| crystal | symmetry | case | method | remark | result |
|---|---|---|---|---|---|
| CoO$_{2}$Se$_{2}$Sr$_{2}$Zn | P3m1, No. 156 | -1% axial strain in the [11$\bar{2}$0] direction | CHGNet 0.3.0+D3(BJ) (machine-learned potential) | not the ground state | total energy per atom referenced to zero strain 0.249 meV per atom; σ (uniaxial, tension positive) -0.404 GPa |
| Ba2HfS2Se2 | I4/mmm | -1.2% biaxial strain in the (001) plane | r2SCAN | - | total energy per atom referenced to zero strain 3.876 meV per atom; mean in-plane stress σ$_{∥}$ (positive = tensile) -1.841 GPa |
| GeSi$_{5}$Sn$_{2}$ | P3m1, No. 156 | (0001) plane strained biaxially by -1.6% | HISS+SOC | - | total energy per atom referenced to zero strain 7.657 meV per atom; mean in-plane stress σ$_{∥}$ (positive = tensile) -3.344 GPa |
| B2 HK | - | (001) plane strained biaxially by +2.4% | PBEsol | - | total energy per atom referenced to zero strain 3.093 meV per atom; mean in-plane stress σ$_{∥}$ (positive = tensile) 1.183 GPa |
| AcSCl | F-43m | +0.5% biaxial strain in the (111) plane | BEEF-vdW | - | total energy per atom referenced to zero strain 0.262 meV per atom; mean in-plane stress σ$_{∥}$ (positive = tensile) 0.319 GPa |
| zinc-blende BN | - | -1.2% axial strain in the [001] direction | r2SCAN | - | total energy per atom referenced to zero strain 2.129 meV per atom; σ (uniaxial, tension positive) -9.089 GPa |
| Cd$_{2}$Hg$_{3}$Te$_{5}$ | R3m, No. 160 | (0001) plane strained biaxially by -2% | N12 | - | total energy per atom referenced to zero strain 6.950 meV per atom; mean in-plane stress σ$_{∥}$ (positive = tensile) -1.508 GPa |
| anticotunnite Li$_{2}$O | - | -0.5% axial strain in the [010] direction | r2SCAN | - | total energy per atom referenced to zero strain 0.098 meV per atom; σ (uniaxial, tension positive) -0.833 GPa |
| Mo | Im-3m | +3% uniaxial strain along [001] | EAM (force field) | - | total energy per atom referenced to zero strain 15.21 meV per atom; σ (uniaxial, tension positive) 10.12 GPa |
| BaILuO$_{6}$ | P312, No. 149 | biaxially strained by +3% in the (0001) plane, cell otherwise fixed | HSE06 | doubtful: two programs disagree under PBEsol | total energy per atom referenced to zero strain 23.51 meV per atom |
| CN$_{4}$Sn$_{2}$ | Aea2, No. 41 | +2.4% axial strain in the [001] direction | BLYP | - | total energy per atom referenced to zero strain 2.744 meV per atom; σ (uniaxial, tension positive) 1.835 GPa |
| F$_{6}$NiRh | R$\bar{3}$, No. 148 | (0001) plane strained biaxially by +2.4% | PET-OMat-S (machine-learned potential) | - | total energy per atom referenced to zero strain 1.725 meV per atom; mean in-plane stress σ$_{∥}$ (positive = tensile) 0.893 GPa |
| CdHg2ZnTe4 | P-4m2 | +2% biaxial strain in the (110) plane | GAM | - | total energy per atom referenced to zero strain 2.677 meV per atom; mean in-plane stress σ$_{∥}$ (positive = tensile) 0.669 GPa |
| Ag$_{2}$O$_{2}$Pb | C2/c, No. 15 | (010) plane strained biaxially by -2.4% | PET-OMat-S (machine-learned potential) | - | total energy per atom referenced to zero strain 5.289 meV per atom; mean in-plane stress σ$_{∥}$ (positive = tensile) -1.901 GPa |
| hexagonal La$_{2}$O$_{3}$ | P$\bar{3}$m1, No. 164 | -1.5% axial strain in the [1$\bar{1}$00] direction | PET-MAD-S 1.6+D3(BJ) (machine-learned potential) | - | total energy per atom referenced to zero strain 0.800 meV per atom; σ (uniaxial, tension positive) -1.144 GPa |
| GaAl3BAs5 | R3m | -1.5% biaxial strain in the (0001) plane | PBEsol | - | total energy per atom referenced to zero strain 4.943 meV per atom; mean in-plane stress σ$_{∥}$ (positive = tensile) -2.574 GPa |
| Cd$_{3}$PbSe$_{3}$Te | Pmm2, No. 25 | (010) plane strained biaxially by -3% | optPBE-vdW | - | total energy per atom referenced to zero strain 7.699 meV per atom; mean in-plane stress σ$_{∥}$ (positive = tensile) -1.076 GPa |
| AsRhTi | F$\bar{4}$3m, No. 216 | -1% axial strain in the [111] direction | MACE-MPA-0 (machine-learned potential) | - | total energy per atom referenced to zero strain 0.670 meV per atom; σ (uniaxial, tension positive) -1.222 GPa |
| InGaY2N4 | R3m | +3.6% uniaxial strain along [11-20] | PET-OMAD-S+D3(BJ) (machine-learned potential) | - | total energy per atom referenced to zero strain 6.877 meV per atom; σ (uniaxial, tension positive) 3.739 GPa |
| AlHg$_{2}$LiSe$_{4}$ | I$\bar{4}$, No. 82 | (110) plane strained biaxially by +2% | PBEsol | - | total energy per atom referenced to zero strain 4.881 meV per atom; mean in-plane stress σ$_{∥}$ (positive = tensile) 1.519 GPa |
| BaPb$_{4}$SrTe$_{6}$ | C2/m, No. 12 | -3.6% strain along the [010] axis, no transverse cell relaxation | r2SCAN | - | total energy per atom referenced to zero strain 10.62 meV per atom; σ (uniaxial, tension positive) -2.633 GPa |
| BeTe$_{4}$Zn$_{3}$ | P$\bar{4}$m2, No. 115 | (100) plane strained biaxially by +1.2% | OFR2 | - | total energy per atom referenced to zero strain 2.875 meV per atom; mean in-plane stress σ$_{∥}$ (positive = tensile) 1.274 GPa |
| cubic SZn | - | (111) plane strained biaxially by -0.5% | PBEsol | - | total energy per atom referenced to zero strain 0.757 meV per atom; mean in-plane stress σ$_{∥}$ (positive = tensile) -0.825 GPa |
| O$_{5}$Ta$_{2}$ | Pmmn, No. 59 | (100) plane strained biaxially by -0.8% | r2SCAN | - | total energy per atom referenced to zero strain 2.309 meV per atom; mean in-plane stress σ$_{∥}$ (positive = tensile) -2.767 GPa |
| β-cristobalite SiO2 | I-42d | +0.8% biaxial strain in the (001) plane | LDA | - | total energy per atom referenced to zero strain 0.170 meV per atom; mean in-plane stress σ$_{∥}$ (positive = tensile) 0.288 GPa |
| PbCdSn2Se4 | P2/m | +1.6% biaxial strain in the (001) plane | LDA | - | total energy per atom referenced to zero strain 3.199 meV per atom; mean in-plane stress σ$_{∥}$ (positive = tensile) 1.245 GPa |
| GdAsO4 | I41/amd | +1.12% shear strain between [110] and [001] | PET-OMat-S (machine-learned potential) | - | total energy per atom referenced to zero strain 0.288 meV per atom; shear stress σ$_{s}$ 0.581 GPa |
| Ga2Al3N5 | R3m | -3.6% biaxial strain in the (0001) plane | PET-OMAD-S (machine-learned potential) | - | total energy per atom referenced to zero strain 41.59 meV per atom; mean in-plane stress σ$_{∥}$ (positive = tensile) -18.06 GPa |
| B$_{4}$Co$_{2}$LaRu$_{2}$Y | C222, No. 21 | +0.75% axial strain in the [100] direction | CHGNet 0.3.0 (machine-learned potential) | - | total energy per atom referenced to zero strain 0.275 meV per atom; σ (uniaxial, tension positive) 0.852 GPa |
| Cd$_{2}$MgS$_{3}$ | I$\bar{4}$m2, No. 119 | +1% axial strain in the [001] direction | PET-OMAD-S (machine-learned potential) | - | total energy per atom referenced to zero strain 0.194 meV per atom; σ (uniaxial, tension positive) 0.265 GPa |
| A15 Nb3Si | Pm-3n | +3% biaxial strain in the (001) plane, other dimensions held | PET-OMAD-S (machine-learned potential) | - | total energy per atom referenced to zero strain 32.50 meV per atom; mean in-plane stress σ$_{∥}$ (positive = tensile) 10.05 GPa |
| cubic O$_{3}$Re | - | +1% axial strain in the [111] direction | MACE-MPA-0 (machine-learned potential) | - | total energy per atom referenced to zero strain 0.705 meV per atom; σ (uniaxial, tension positive) 1.678 GPa |